DFT results

Crystal & Space group & Theory & Formation enthalpy [eV per atom] \\
\hline
RuAgCo & P3m1 & PET-OMat-S (machine-learned potential) & 0.31 \\